formula, space group, method, mean electron mass [electron masses]
monoclinic AmCrOS₂, "C2/m, monoclinic", r²SCAN, 7.90
rhombohedral InScCs₂Br₆, "R-3, rhombohedral", r2SCAN+rVV10, 3.00
orthorhombic CoZnCs₂O₄, "Fddd, orthorhombic", r2SCAN+U, 26.00
trigonal MnSr₃Si₂O₈, "P-3m1, trigonal", r2SCAN+U, 0.45
rhombohedral V₂SrTl₂O₇, "R32, rhombohedral", r²SCAN, 6.20
monoclinic N₂H₈CrO₄, "C2/m, monoclinic", r2SCAN+rVV10, 3.70
orthorhombic W₂CeBaN₆, "Amm2, orthorhombic", r²SCAN, 0.27
trigonal MnCaTeO₆, "P-31c, trigonal", r2SCAN+U, 20.00
tetragonal xenon difluoride, "I4/mmm, tetragonal", r2SCAN+rVV10, 1.60
monoclinic UCdNa₂Te₄, "P2/m, monoclinic", r2SCAN+rVV10, 18.00
Rb2Cu2HgCl6, C2/m, r2SCAN+rVV10, 0.45
monoclinic Ta₂CrO₅N, "Cm, monoclinic", r2SCAN+U, 1.20
tetragonal AgSbOSe, "P4/nmm, tetragonal", r²SCAN, 0.20
SrInAlS4, Cmcm, r2SCAN+rVV10, 0.31
monoclinic Rh₅CsS₈, "C2/m, monoclinic", r²SCAN, 1.80
triclinic C₁₀H₇N₃O, "P-1, triclinic", r2SCAN+rVV10, 4.00
BiCoSeO6, P-31c, r2SCAN+U, 0.98
AgCuZrS3, Cmcm, r²SCAN, 0.78
monoclinic AlFeCuO₄, "P2₁, monoclinic", r2SCAN+U, 6.90
Ca2NbWO6, P21/c, r2SCAN+U, 1.10
tetragonal La₈O₈Te₃Se, "P4/mmm, tetragonal", r²SCAN, 1.00
orthorhombic Bi₂CaSr₃, "Ibam, orthorhombic", r2SCAN+rVV10, 0.67
monoclinic C₁₀H₁₂O₃, "P2₁, monoclinic", r2SCAN+rVV10, 4.10
orthorhombic Au₂KFr, "Amm2, orthorhombic", r²SCAN, 0.20